1. dissociation of adsorbed SiHBr$_2$ into adsorbed SiHBr and Br on Mo/Si-terminated tetragonal MoSi$_2$(110): RPBE//rev-vdW-DF2 (remark: the saddle has no imaginary mode on a rigid slab; the saddle is mainly another motion than the bond's breaking) reaction barrier measured from the adsorbed reactant 0.26 eV
2. elementary step Al(CH$_3$)BrCl* → Al(CH$_3$)Br* + Cl* on D0₂₃-type ZrAl$_3$(110) with Al termination: RPBE//rev-vdW-DF2 reaction barrier measured from the adsorbed reactant 0.13 eV, apparent activation barrier, referenced to the gas-phase reactant -1.01 eV
3. elementary step SiClCH2CHCH2* → SiCH2CHCH2* + Cl* at the Co/Si-terminated (110) surface of CoSi2: r2SCAN+rVV10//rev-vdW-DF2 (remark: the same calculation in rev-vdW-DF2 missed its lab check; the surface itself rearranges) reaction barrier measured from the adsorbed reactant 0.68 eV
4. reaction Al(hfac)I* → Al(hfac)* + I* on Al/Cu-terminated θ-CuAl2(101), hfac: hexafluoroacetylacetonate: optB88-vdW//rev-vdW-DF2 (remark: the same calculation in rev-vdW-DF2 missed its lab check) reaction barrier measured from the adsorbed reactant 0.37 eV
5. cleavage of hydrogen from surface-bound CH$_2$C(CH$_2$)NH, with CH$_2$C(CH$_2$)N and H both staying adsorbed, on NiAl(100) terminated by aluminum: optB88-vdW//rev-vdW-DF2 (remark: the same calculation in rev-vdW-DF2 missed its lab check) reaction barrier measured from the adsorbed reactant 1.24 eV
6. surface step SiIOCH(CH$_3$)$_2$* → CH$_3$CH(CH$_3$)O* + SiI* on silicon/titanium-terminated C54-TiSi$_2$(131), cell axes a < b < c: RPBE//rev-vdW-DF2 reaction barrier measured from the adsorbed reactant 0.34 eV
7. MoH2Cp2* → MoH2(Cp)* + (Cp)* on Mo(110) precovered with 6.8 O per nm², supercell area of 1.75 nm²: r2SCAN+rVV10//rev-vdW-DF2 (remark: the same calculation in rev-vdW-DF2 missed its lab check on clean surfaces' barriers; an adsorbate's ring lies on the surface, and has nearly left its metal) reaction barrier measured from the adsorbed reactant 0.34 eV
8. CCHCHC* → 2 CHC* on Ir(100): RPBE//rev-vdW-DF2 reaction barrier measured from the adsorbed reactant 1.37 eV
9. Cp ligand loss, Al(N(CH$_3$)$_2$)2(C5H5)(ads) → Al(N(CH$_3$)$_2$)2(ads) + C5H5(ads), on the Al-terminated RuAl(100) surface: rev-vdW-DF2 (remark: this method missed its lab check; an adsorbate's ring lies on the surface, and has nearly left its metal) reaction barrier measured from the adsorbed reactant 0.41 eV
10. elementary reaction AlH2(Cp)* → AlH$_2$* + (Cp)* at the Al/Co-terminated (110) face of CoAl: optB88-vdW//rev-vdW-DF2 (remark: the same calculation in rev-vdW-DF2 missed its lab check; an adsorbate's ring lies on the surface, and has nearly left its metal; the program warned about an electronic state) reaction barrier measured from the adsorbed reactant 0.62 eV
11. reaction Rh(acac)(cod)* → Rh(CH3C(O)CHC(CH2)O)(cod)* + H* on Rh(211) precovered with 5.6 Al per nm², 1.78 nm² cell, acac: acetylacetonate, cod: 1,5-cyclooctadiene: optB88-vdW//rev-vdW-DF2 (remark: the same calculation in rev-vdW-DF2 missed its lab check on clean surfaces' barriers; it may split as it lands) reaction barrier measured from the adsorbed reactant 0.65 eV
12. loss of one O atom from adsorbed RuOF4 to the Ru(0001) surface, leaving RuF4* and O*, at a hydrogen precoverage of 11.8 atoms per nm², 1.02 nm² cell: r2SCAN+rVV10//rev-vdW-DF2 (remark: the same calculation in rev-vdW-DF2 missed its lab check on clean surfaces' barriers) reaction barrier measured from the adsorbed reactant 0.32 eV, apparent activation barrier, referenced to the gas-phase reactant -3.33 eV, change in transition-state energy from the clean surface, with both energies relative to the gas 2.04 eV